At the r²SCAN level, AgPd2S3 in P-3m1, trigonal shows a density of 6.26 g/cm³, an energy above competing phases of 29 meV/atom and a cohesive energy of 3.64 eV/atom.

According to r²SCAN, RbAcSn2O6 in Cm has a density of 7.77 g/cm³ and a cohesive energy of 5.10 eV/atom.

At the r2SCAN+D4 level, WSF4 in I4mm shows a density of 4.39 g/cm³ and an energy above competing phases of 89 meV/atom.

At the r2SCAN+rVV10 level, NaCaAs in P4/nmm, tetragonal shows a density of 2.58 g/cm³, an energy above competing phases of 130 meV/atom and a cohesive energy of 3.05 eV/atom.

According to r²SCAN, Ca3MgPd in Pm-3m, cubic has a density of 2.42 g/cm³, an energy above competing phases of 132 meV/atom, a cohesive energy of 2.66 eV/atom and a states at Fermi level of 0.61 per eV per atom.

At the r²SCAN level, LuPdIn in P-62m, hexagonal shows a density of 10.59 g/cm³, an energy above competing phases of -29 meV/atom, a cohesive energy of 4.47 eV/atom and a states at Fermi level of 0.70 per eV per atom.

At the r²SCAN level, Os2Pt in R-3m, rhombohedral shows a density of 22.08 g/cm³, an energy above competing phases of 31 meV/atom, a cohesive energy of 7.28 eV/atom and a states at Fermi level of 0.89 per eV per atom.

According to r²SCAN, RbSr(CO3)F in P-6m2 has a density of 3.60 g/cm³, an energy above competing phases of -9 meV/atom and a cohesive energy of 5.40 eV/atom.

At the r2SCAN+rVV10 level, Zr2N2ICl in C2/m, monoclinic shows a density of 5.34 g/cm³, an energy above competing phases of -7 meV/atom and a cohesive energy of 5.99 eV/atom.

According to r²SCAN, TiCo2Si2 in I4/mmm has a density of 5.87 g/cm³, an energy above competing phases of 106 meV/atom, a cohesive energy of 5.24 eV/atom and a states at Fermi level of 0.49 per eV per atom.

At the r²SCAN level, Li2CaTiO4 in Pmn21, orthorhombic shows a density of 2.92 g/cm³, an energy above competing phases of 31 meV/atom and a cohesive energy of 5.59 eV/atom.

At the GGA-PBEsol level, LiRuCuSi in P4/nmm, tetragonal shows a density of 7.00 g/cm³ and a states at Fermi level of 0.27 per eV per atom.

At the r²SCAN level, Mn2AgAu in I4/mmm, tetragonal shows a density of 10.45 g/cm³, an energy above competing phases of 92 meV/atom, a cohesive energy of 3.35 eV/atom and a states at Fermi level of 0.35 per eV per atom.

At the r2SCAN+rVV10 level, HgZnBO3 in Cm, monoclinic shows a density of 6.29 g/cm³, an energy above competing phases of 96 meV/atom and a cohesive energy of 4.54 eV/atom.

According to r²SCAN, SrMgHg2 in P4/mmm, tetragonal has a density of 8.37 g/cm³, an energy above competing phases of 58 meV/atom, a cohesive energy of 1.51 eV/atom and a states at Fermi level of 0.48 per eV per atom.

At the r2SCAN+rVV10 level, BiTeI in Pnma, orthorhombic shows a density of 6.87 g/cm³, an energy above competing phases of 34 meV/atom and a cohesive energy of 2.52 eV/atom. Measurements on BiTeI (P3m1) find a density of 6.91 g/cm³ (experimental density).

At the GGA-PBEsol level, YRh5 in P6/mmm shows a density of 10.22 g/cm³ and a states at Fermi level of 1.26 per eV per atom.

According to r²SCAN, Ti6IrIn in Pm-3, cubic has a density of 7.42 g/cm³, an energy above competing phases of 45 meV/atom, a cohesive energy of 5.06 eV/atom and a states at Fermi level of 1.20 per eV per atom.

According to GGA-PBEsol, LuCuSn in P63mc, hexagonal has a density of 9.97 g/cm³ and a states at Fermi level of 0.14 per eV per atom.

At the r2SCAN+D4 level, LiBiO2 in Ibam, orthorhombic shows a density of 7.30 g/cm³ and an energy above competing phases of -16 meV/atom.

At the r2SCAN+rVV10 level, Li6Mg5In4Cl20 in P21/c, monoclinic shows a density of 2.97 g/cm³, an energy above competing phases of 23 meV/atom and a cohesive energy of 3.48 eV/atom.

According to r²SCAN, Pd3InH in Pm-3m, cubic has a density of 10.92 g/cm³, an energy above competing phases of -27 meV/atom, a cohesive energy of 3.88 eV/atom and a states at Fermi level of 0.10 per eV per atom.

According to r²SCAN, PrNi4Sn2 in I4/mcm has a density of 8.79 g/cm³, an energy above competing phases of 8 meV/atom and a states at Fermi level of 0.59 per eV per atom.

At the r²SCAN level, Y2Os2Al in P4/mbm, tetragonal (NM calculation) shows a density of 9.50 g/cm³, a cohesive energy of 5.91 eV/atom and a states at Fermi level of 0.852 per eV per atom.